Relaxed structures from a DFT study of PH3 adsorbed on α-quartz SiO2(10-10) with 7.6 vicinal silanols per nm²

They can include metastable forms and reference structures, such as a clean host or a free molecule. Learned potentials proposed many of the starting structures, and made any amorphous part.

A slab (H23O70PSi30), relaxed in r2SCAN+rVV10 with the first 50 atoms held:
124
Lattice="11.1211 0 0 0.9374 11.7659 0 0 0 26" pbc="T T F"
O 2.27 1.44 5
O 9.13 3.794 5
O 4.869 6.147 5
O 11.729 8.5 5
O 7.468 10.853 5
H 1.326 1.627 5.058
H 8.186 3.98 5.058
H 3.925 6.333 5.058
H 10.785 8.686 5.058
H 6.524 11.04 5.058
H 9.507 0.821 5.15
H 5.245 3.174 5.15
H 0.985 5.527 5.15
H 7.845 7.88 5.15
H 3.584 10.234 5.15
O 10.154 1.363 5.607
O 5.894 3.716 5.607
O 1.633 6.069 5.607
O 8.493 8.422 5.607
O 4.232 10.776 5.607
Si 2.844 0.477 6.166
Si 9.704 2.83 6.166
Si 5.443 5.183 6.166
Si 1.182 7.536 6.166
Si 8.042 9.889 6.166
O 4.239 1.069 6.729
O 11.099 3.422 6.729
O 6.838 5.776 6.729
O 2.577 8.129 6.729
O 9.437 10.482 6.729
O 1.736 0.404 7.335
O 8.596 2.757 7.335
O 4.335 5.111 7.335
O 11.195 7.464 7.335
O 6.935 9.817 7.335
O 6.589 1.14 7.897
O 2.328 3.493 7.897
O 9.188 5.846 7.897
O 4.928 8.199 7.897
O 11.788 10.553 7.897
Si 5.005 1.33 8.123
Si 0.744 3.684 8.123
Si 7.604 6.037 8.123
Si 3.343 8.39 8.123
Si 10.203 10.743 8.123
Si 8.002 1.723 8.425
Si 3.741 4.076 8.425
Si 10.601 6.429 8.425
Si 6.34 8.782 8.425
Si 2.079 11.135 8.425
O 4.744 2.836 8.65
O 9.004 0.482 8.652
O 0.485 5.19 8.652
O 7.344 7.543 8.651
O 3.081 9.894 8.654
O 4.455 0.283 9.219
O 11.287 2.631 9.202
O 7.053 4.992 9.229
O 2.794 7.337 9.213
O 9.653 9.697 9.224
O 0.931 0.152 9.816
O 7.79 2.505 9.818
O 3.552 4.86 9.82
O 10.404 7.213 9.819
O 6.147 9.572 9.817
Si 0.58 1.623 10.388
Si 7.484 3.979 10.412
Si 3.258 6.343 10.39
Si 10.073 8.682 10.404
Si 5.805 11.04 10.405
O 1.899 2.212 11.11
O 8.841 4.542 11.095
O 4.612 6.919 11.07
O 11.402 9.246 11.138
O 7.118 11.606 11.164
O 10.448 1.493 11.397
O 2.048 6.262 11.447
O 8.822 8.558 11.419
O 4.53 10.918 11.389
O 6.268 3.873 11.466
O 4.285 2.259 12.239
O 11.208 4.682 12.246
O 6.905 6.988 12.412
O 2.63 9.35 12.4
O 9.466 11.717 12.406
Si 6.94 0.19 12.547
Si 2.715 2.534 12.461
Si 9.623 4.896 12.459
Si 5.319 7.264 12.481
Si 1.041 9.598 12.519
Si 1.523 5.313 12.648
Si 9.99 0.606 12.676
Si 5.7 2.949 12.676
Si 8.363 7.65 12.68
Si 4.084 10.025 12.663
O 2.543 4.085 12.869
O 9.406 6.438 12.883
O 5.136 8.818 12.856
O 11.961 11.151 12.888
O 6.722 1.731 12.954
O 2.184 1.575 13.679
O 9.101 3.929 13.661
O 4.689 6.332 13.67
O 11.609 8.64 13.725
O 7.346 10.968 13.741
H 3.757 6.439 13.917
H 2.878 0.027 14.005
O 10.142 1.498 14.012
H 1.256 1.642 13.954
H 9.729 2.389 13.991
O 5.58 3.799 14.035
H 5.205 4.699 13.962
O 1.585 6.164 14.022
H 1.161 7.047 14.015
O 8.493 8.527 14.035
H 10.675 8.703 13.98
H 8.064 9.409 14.033
O 4.231 10.905 14.01
H 6.412 11.021 14.001
H 8.61 4.362 14.396
H 6.511 6.405 15.635
P 7.537 5.516 16.022
H 6.74 4.768 16.918
H 8.099 6.369 17

A slab (H23O70PSi30), relaxed in r2SCAN+rVV10 with the first 50 atoms held:
124
Lattice="11.1211 0 0 0.9374 11.7659 0 0 0 26" pbc="T T F"
O 2.27 1.44 5
O 9.13 3.794 5
O 4.869 6.147 5
O 11.729 8.5 5
O 7.468 10.853 5
H 1.326 1.627 5.058
H 8.186 3.98 5.058
H 3.925 6.333 5.058
H 10.785 8.686 5.058
H 6.524 11.04 5.058
H 9.507 0.821 5.15
H 5.245 3.174 5.15
H 0.985 5.527 5.15
H 7.845 7.88 5.15
H 3.584 10.234 5.15
O 10.154 1.363 5.607
O 5.894 3.716 5.607
O 1.633 6.069 5.607
O 8.493 8.422 5.607
O 4.232 10.776 5.607
Si 2.844 0.477 6.166
Si 9.704 2.83 6.166
Si 5.443 5.183 6.166
Si 1.182 7.536 6.166
Si 8.042 9.889 6.166
O 4.239 1.069 6.729
O 11.099 3.422 6.729
O 6.838 5.776 6.729
O 2.577 8.129 6.729
O 9.437 10.482 6.729
O 1.736 0.404 7.335
O 8.596 2.757 7.335
O 4.335 5.111 7.335
O 11.195 7.464 7.335
O 6.935 9.817 7.335
O 6.589 1.14 7.897
O 2.328 3.493 7.897
O 9.188 5.846 7.897
O 4.928 8.199 7.897
O 11.788 10.553 7.897
Si 5.005 1.33 8.123
Si 0.744 3.684 8.123
Si 7.604 6.037 8.123
Si 3.343 8.39 8.123
Si 10.203 10.743 8.123
Si 8.002 1.723 8.425
Si 3.741 4.076 8.425
Si 10.601 6.429 8.425
Si 6.34 8.782 8.425
Si 2.079 11.135 8.425
O 9.007 0.483 8.653
O 4.745 2.836 8.65
O 0.482 5.188 8.653
O 7.343 7.542 8.652
O 3.082 9.895 8.65
O 4.454 0.286 9.23
O 11.316 2.631 9.213
O 7.053 4.991 9.225
O 2.793 7.343 9.219
O 9.626 9.69 9.202
O 0.953 0.153 9.82
O 7.805 2.507 9.818
O 3.548 4.866 9.817
O 10.391 7.212 9.816
O 6.128 9.564 9.818
Si 0.658 1.636 10.39
Si 7.474 3.977 10.404
Si 3.205 6.334 10.405
Si 10.039 8.682 10.389
Si 5.824 11.038 10.412
O 2.011 2.212 11.072
O 8.804 4.541 11.137
O 11.357 9.272 11.111
O 7.182 11.6 11.094
O 4.518 6.9 11.165
O 10.567 1.555 11.445
O 6.225 3.851 11.421
O 1.931 6.212 11.388
O 8.786 8.551 11.396
O 4.609 10.932 11.468
O 2.623 9.32 12.238
O 9.546 11.742 12.252
O 4.305 2.282 12.409
O 11.151 4.644 12.402
O 6.867 7.011 12.407
Si 7.023 0.188 12.461
Si 2.72 2.558 12.481
Si 9.562 4.892 12.519
Si 5.278 7.249 12.549
Si 1.053 9.594 12.462
Si 10.046 0.607 12.649
Si 5.763 2.943 12.681
Si 1.485 5.319 12.663
Si 8.328 7.666 12.677
Si 4.039 10.008 12.677
O 6.805 1.729 12.886
O 2.538 4.112 12.856
O 9.361 6.445 12.89
O 12.003 11.145 12.869
O 5.059 8.79 12.956
O 2.091 1.627 13.672
O 9.009 3.933 13.724
O 4.746 6.261 13.742
O 11.644 8.636 13.68
O 7.434 10.985 13.659
H 1.159 1.736 13.918
O 10.112 1.46 14.022
H 9.686 2.342 14.015
O 5.891 3.818 14.036
H 8.075 3.996 13.98
H 5.462 4.701 14.034
O 1.635 6.2 14.01
H 3.812 6.314 14.002
H 1.218 7.087 14.005
O 8.48 8.558 14.012
H 10.716 8.702 13.955
H 8.066 9.449 13.99
O 3.918 10.86 14.035
H 3.539 11.757 13.961
H 6.947 11.416 14.398
H 3.912 1.683 15.642
P 4.93 0.784 16.027
H 4.122 0.023 16.901
H 5.485 1.618 17.025

A slab (H23O70PSi30), relaxed in r2SCAN+rVV10 with the first 50 atoms held:
124
Lattice="11.1211 0 0 0.9374 11.7659 0 0 0 26" pbc="T T F"
O 2.27 1.44 5
O 9.13 3.794 5
O 4.869 6.147 5
O 11.729 8.5 5
O 7.468 10.853 5
H 1.326 1.627 5.058
H 8.186 3.98 5.058
H 3.925 6.333 5.058
H 10.785 8.686 5.058
H 6.524 11.04 5.058
H 9.507 0.821 5.15
H 5.245 3.174 5.15
H 0.985 5.527 5.15
H 7.845 7.88 5.15
H 3.584 10.234 5.15
O 10.154 1.363 5.607
O 5.894 3.716 5.607
O 1.633 6.069 5.607
O 8.493 8.422 5.607
O 4.232 10.776 5.607
Si 2.844 0.477 6.166
Si 9.704 2.83 6.166
Si 5.443 5.183 6.166
Si 1.182 7.536 6.166
Si 8.042 9.889 6.166
O 4.239 1.069 6.729
O 11.099 3.422 6.729
O 6.838 5.776 6.729
O 2.577 8.129 6.729
O 9.437 10.482 6.729
O 1.736 0.404 7.335
O 8.596 2.757 7.335
O 4.335 5.111 7.335
O 11.195 7.464 7.335
O 6.935 9.817 7.335
O 6.589 1.14 7.897
O 2.328 3.493 7.897
O 9.188 5.846 7.897
O 4.928 8.199 7.897
O 11.788 10.553 7.897
Si 5.005 1.33 8.123
Si 0.744 3.684 8.123
Si 7.604 6.037 8.123
Si 3.343 8.39 8.123
Si 10.203 10.743 8.123
Si 8.002 1.723 8.425
Si 3.741 4.076 8.425
Si 10.601 6.429 8.425
Si 6.34 8.782 8.425
Si 2.079 11.135 8.425
O 9.007 0.483 8.653
O 4.745 2.836 8.651
O 0.482 5.188 8.654
O 7.343 7.542 8.652
O 3.082 9.895 8.651
O 4.454 0.286 9.229
O 11.316 2.631 9.213
O 7.053 4.99 9.224
O 2.793 7.343 9.219
O 9.626 9.689 9.202
O 0.952 0.153 9.82
O 7.805 2.507 9.819
O 3.548 4.866 9.817
O 10.39 7.212 9.816
O 6.129 9.565 9.818
Si 0.659 1.636 10.389
Si 7.474 3.977 10.404
Si 3.206 6.334 10.405
Si 10.04 8.682 10.389
Si 5.823 11.038 10.411
O 2.013 2.212 11.07
O 8.803 4.541 11.138
O 11.36 9.272 11.109
O 7.181 11.601 11.093
O 4.52 6.9 11.163
O 10.57 1.556 11.446
O 6.223 3.852 11.419
O 1.932 6.212 11.389
O 8.788 8.553 11.398
O 4.608 10.932 11.467
O 2.624 9.319 12.238
O 9.547 11.741 12.246
O 4.306 2.281 12.41
O 11.152 4.644 12.399
O 6.868 7.011 12.405
Si 7.025 0.189 12.458
Si 2.72 2.557 12.48
Si 9.563 4.892 12.518
Si 5.279 7.249 12.547
Si 1.054 9.594 12.46
Si 10.046 0.606 12.647
Si 5.764 2.943 12.68
Si 1.485 5.318 12.662
Si 8.329 7.666 12.677
Si 4.04 10.008 12.677
O 6.808 1.731 12.882
O 2.538 4.111 12.856
O 9.363 6.445 12.889
O 12.004 11.145 12.868
O 5.06 8.79 12.955
O 2.091 1.625 13.67
O 9.011 3.933 13.724
O 4.748 6.261 13.74
O 11.645 8.635 13.678
O 7.438 10.988 13.659
H 1.159 1.733 13.916
O 10.108 1.457 14.022
H 9.685 2.34 14.014
O 5.893 3.818 14.035
H 8.077 3.995 13.98
H 5.465 4.701 14.033
O 1.632 6.198 14.01
H 3.814 6.314 14
H 1.217 7.086 14.004
O 8.479 8.557 14.013
H 10.717 8.703 13.954
H 8.066 9.449 13.992
O 3.918 10.858 14.036
H 3.543 11.757 13.962
H 6.948 11.423 14.394
H 3.915 1.709 15.641
P 4.944 0.82 16.021
H 4.152 0.07 16.92
H 5.511 1.671 16.998
